amorphous InZnO_x (In/Zn = 2/1), In atom (bonded to 6 O; 2.64 Å from the defect) at interstitial H (charge +1; as a hydroxyl; nearest metals Zn at 2.4 Å, In at 2.6 Å, Zn at 2.8 Å, In at 2.9 Å and In at 2.9 Å) / LAK on r²SCAN geometries (remark: such values missed their lab check, which had only other elements; a learned potential made the glass) / ¹¹⁵In nuclear quadrupole coupling constant (C_Q): -165 MHz
amorphous InZnO_x (In/Zn = 5/1), In atom (bonded to 5 O; 3.52 Å from the defect) at an O vacancy (charge +2; the missing O was bonded to 3 In; nearest metals In at 2.3 Å, In at 2.4 Å, In at 2.4 Å, In at 3.2 Å and In at 3.5 Å) / r2SCAN meta-GGA (remark: such values missed their lab check, which had only other elements; a learned potential made the glass; the sign means little, as η is near 1) / ¹¹⁵In nuclear quadrupole coupling constant (C_Q): -284 MHz / η_Q: 0.94
amorphous oxide with a metal composition of In:Ga:Zn = 1:4:1, In atom (bonded to 6 O; 3.85 Å from the defect) at an O vacancy (charge 0; the missing O was bonded to 1 In, 2 Ga and 1 Zn; nearest metals Ga at 1.5 Å, Zn at 1.8 Å, In at 2.3 Å, Ga at 2.8 Å and Zn at 3.1 Å) / r2SCAN meta-GGA (remark: such values missed their lab check, which had only other elements; a learned potential made the glass) / ¹¹⁵In nuclear quadrupole coupling constant (C_Q): -121 MHz / η_Q: 0.33
amorphous oxide with a metal composition of In:Ga:Zn = 5:1:6, In atom (bonded to 6 O; 3.97 Å from the defect) at interstitial H (charge -1; as H on metal; nearest metals Zn at 1.7 Å, Zn at 1.9 Å, In at 2.3 Å, Zn at 2.5 Å and Zn at 3.1 Å) / r2SCAN meta-GGA (remark: such values missed their lab check, which had only other elements; a learned potential made the glass; usually not the lowest form at this charge; includes a lasting rearrangement of the glass) / ¹¹⁵In nuclear quadrupole coupling constant (C_Q): 153 MHz / η_Q: 0.40
amorphous oxide with a metal composition of In:Ga:Zn = 2:3:1, In atom (bonded to 5 O; to 6 O without the defect; 2.26 Å from the defect) at an O vacancy (charge +2; the missing O was bonded to 2 In, 1 Ga and 1 Zn; nearest metals In at 2.3 Å, Zn at 2.3 Å, In at 2.9 Å, Ga at 2.9 Å and Ga at 3.4 Å) / r2SCAN meta-GGA (remark: such values missed their lab check, which had only other elements; a learned potential made the glass) / ¹¹⁵In nuclear quadrupole coupling constant (C_Q): -196 MHz / η_Q: 0.68
amorphous InZnO_x (In/Zn = 1/1), In atom (bonded to 6 O at 2.11 to 2.29 Å), defect-free, melt-quenched sample 6 / LAK on r²SCAN geometries (remark: such values missed their lab check, which had only other elements; a learned potential made the glass) / ¹¹⁵In nuclear quadrupole coupling constant (C_Q): 94 MHz
low-density amorphous InGaZnO₄ (5.53 g/cm³), In atom (bonded to 6 O; 3.23 Å from the defect) at interstitial H (charge +1; as a hydroxyl; nearest metals In at 2.5 Å, In at 2.6 Å, Ga at 2.9 Å, In at 3.2 Å and In at 3.5 Å) / HSE06 on r²SCAN geometries (remark: such values missed their lab check, which had only other elements; a learned potential made the glass) / ¹¹⁵In nuclear quadrupole coupling constant (C_Q): 212 MHz
amorphous In-Ga-Zn oxide (In:Ga:Zn = 10:1:1), In atom (bonded to 6 O at 2.08 to 2.33 Å), defect-free, quenched sample 5 / LAK on r²SCAN geometries (remark: such values missed their lab check, which had only other elements; a learned potential made the glass) / ¹¹⁵In nuclear quadrupole coupling constant (C_Q): 108 MHz